Formula & Symmetry & Case & Method & Remark & Result \\
\hline
MoSi$_{3}$C$_{4}$ & P3m1 & neutral silicon on the molybdenum site (SiMo), 32-atom supercell & GGA-PBE & - & average DOS within approximately ±0.4 eV of the Fermi level 0.227 states/eV per atom \\
L10 AuCu & P4/mmm & - & PW91 & - & average DOS within approximately ±0.4 eV of the Fermi level 0.263 states/eV per atom \\
TiSi & Cmmm & scandium atom occupying a titanium lattice site (ScTi), 1-in-16 replacement & GGA-PBE & - & average DOS within approximately ±0.4 eV of the Fermi level 0.610 states/eV per atom \\
In2AlP2Sb & I4mm & neutral H interstitial, 30-atom cell & GGA-PBEsol & - & average DOS within approximately ±0.4 eV of the Fermi level 0.253 states/eV per atom \\
Ta$_{3}$CrTe$_{3}$Se$_{5}$ & - & 2D sheet & LDA & - & average DOS within approximately ±0.4 eV of the Fermi level 0.388 states/eV per atom; spin polarisation near the Fermi level 14.21 %; maximum local spin moment 1.420 μ_B; mixing energy relative to isostructural Ta$_{3}$CrSe$_{8}$ and Ta$_{3}$CrTe$_{8}$ sheets 2.164 meV atom⁻¹ \\
WTiSi2 & Imm2 & neutral Ti vacancy, 32-atom cell & GGA-PBEsol & - & average DOS within approximately ±0.4 eV of the Fermi level 0.483 states/eV per atom \\
TaSe2 & P63/mmc & P substituting for Se, 1 in 16 & PBE+D3(BJ) & - & average DOS within approximately ±0.4 eV of the Fermi level 0.645 states/eV per atom \\
Zr$_{2}$CN & P4/mmm & neutral zirconium vacancy (VZr) (next to 5 C and 1 N), 48-atom supercell & GGA-PBE & - & average DOS within approximately ±0.4 eV of the Fermi level 0.268 states/eV per atom \\
Sn$_{14}$GeC & F$\bar{4}$3m & - & LDA & - & average DOS within approximately ±0.4 eV of the Fermi level 0.243 states/eV per atom; polycrystalline shear modulus in the Voigt-Reuss-Hill approximation 20.38 GPa; E$_{Hill}$ 53.87 GPa; ΔH$_{mix}$ relative to Sn$_{7}$Ge (P$\bar{4}$3m) and Sn$_{7}$C (P$\bar{4}$3m) 12.50 meV atom⁻¹ \\
C15 LuAl$_{2}$ & - & neutral aluminum vacancy (VAl), 24-atom supercell & GGA-PBEsol & - & average DOS within approximately ±0.4 eV of the Fermi level 0.601 states/eV per atom \\
CoWP & Pnma & nickel atom occupying a cobalt lattice site (NiCo), 1-in-8 replacement & GGA-PBE & - & average DOS within approximately ±0.4 eV of the Fermi level 0.638 states/eV per atom \\
Mg$_{7}$Zn & P$\bar{6}$m2 & - & r²SCAN & doubtful & average DOS within approximately ±0.4 eV of the Fermi level 0.316 states/eV per atom \\
NbW$_{3}$SSe$_{7}$ & P3m1 & - & LDA & doubtful & average DOS within approximately ±0.4 eV of the Fermi level 0.222 states/eV per atom \\
Nb3In & Pm-3n & - & GGA-PBE & - & average DOS within approximately ±0.4 eV of the Fermi level 1.299 states/eV per atom \\
Mo$_{6}$GaAl & Pm$\bar{3}$ & - & GGA-PBE & - & average DOS within approximately ±0.4 eV of the Fermi level 0.437 states/eV per atom \\
orthorhombic PtSi & Pnma & (010) surface, 7.3 Å film & GGA-PBEsol & - & average DOS within approximately ±0.4 eV of the Fermi level 0.398 states/eV per atom \\
Pt$_{4}$Ni$_{4}$Ge$_{3}$Si$_{5}$ & Pm & copper atom occupying a nickel lattice site (CuNi) (next to 4 Pt and 6 Si), 1-in-8 replacement & GGA-PBEsol & - & average DOS within approximately ±0.4 eV of the Fermi level 0.297 states/eV per atom \\
YGa$_{2}$ & P6/mmm & - & GGA-PBEsol & - & average DOS within approximately ±0.4 eV of the Fermi level 0.462 states/eV per atom \\
rock-salt ScN & Fm-3m & neutral Sc vacancy, 32-atom cell & GGA-PBEsol & - & average DOS within approximately ±0.4 eV of the Fermi level 0.263 states/eV per atom \\
A15 Cr$_{3}$Pt & - & neutral chromium on the platinum site (CrPt), 32-atom supercell & r²SCAN & doubtful & average DOS within approximately ±0.4 eV of the Fermi level 0.975 states/eV per atom; spin polarisation near the Fermi level -4.82 %; net spin magnetisation per cell 3.531 μ_B; maximum local spin moment 1.703 μ_B \\
GaAlNAs & P3m1 & neutral gallium vacancy (VGa), 36-atom supercell & GGA-PBE & - & average DOS within approximately ±0.4 eV of the Fermi level 0.177 states/eV per atom \\
Ta$_{3}$NbSi$_{4}$C$_{8}$ & P3m1 & antimony atom occupying a silicon lattice site (SbSi) (site 4 of 4), 8.33% Sb-doped & r²SCAN & - & average DOS within approximately ±0.4 eV of the Fermi level 0.196 states/eV per atom \\
SiC & C2 & - & GGA-PBEsol & - & average DOS within approximately ±0.4 eV of the Fermi level 0.193 states/eV per atom \\
AuSn$_{2}$In$_{2}$ & C222 & arsenic atom occupying an indium lattice site (AsIn) (site 2 of 2), 25% As-doped & LDA & - & average DOS within approximately ±0.4 eV of the Fermi level 0.420 states/eV per atom \\
Si5C & Imm2 & neutral Si vacancy (next to 1 C), 30-atom cell & GFN1-xTB (tight binding) & - & average DOS within approximately ±0.4 eV of the Fermi level 0.244 states/eV per atom \\
Hf$_{3}$Zr$_{2}$C$_{2}$N$_{3}$ & R3m & - & WC & - & average DOS within approximately ±0.4 eV of the Fermi level 0.241 states/eV per atom \\
Mg$_{2}$Cr$_{2}$P$_{2}$BrCl & Cmm2 & - & RPBE & - & average DOS within approximately ±0.4 eV of the Fermi level 0.370 states/eV per atom; spin polarisation near the Fermi level 99.73 %; maximum local spin moment 3.334 μ_B \\
TaMoS$_{2}$Se$_{2}$ & P$\bar{6}$m2 & - & PBE+D3(BJ) & doubtful & average DOS within approximately ±0.4 eV of the Fermi level 0.399 states/eV per atom \\
Ti$_{2}$MoSi$_{6}$ & C222 & niobium atom occupying a molybdenum lattice site (NbMo), 1-in-4 replacement & GGA-PBE & - & average DOS within approximately ±0.4 eV of the Fermi level 0.319 states/eV per atom \\
Hf$_{3}$ZrNb$_{4}$N$_{8}$ & P$\bar{6}$m2 & neutral nitrogen vacancy (VN) (next to 3 Hf and 3 Nb), 32-atom supercell & r²SCAN & - & average DOS within approximately ±0.4 eV of the Fermi level 0.369 states/eV per atom \\
Ti$_{3}$Co$_{3}$Ge$_{2}$Si & P3 & neutral germanium vacancy (VGe) (next to 3 Co and 6 Ti), 27-atom supercell & AM05 & - & average DOS within approximately ±0.4 eV of the Fermi level 0.702 states/eV per atom \\
WGeSi & I4mm & Ta substituting for W, 11.1% Ta & LDA & - & average DOS within approximately ±0.4 eV of the Fermi level 0.222 states/eV per atom \\